First-principles data

Ta at the Σ9 (114)[1-10] symmetric tilt grain boundary in bcc W, 1.17 solute atoms per nm²
functional: r2SCAN meta-GGA
remark: this method missed its lab check
segregation energy from its most stable site in bulk W (negative if bound) (most stable site): -0.67 eV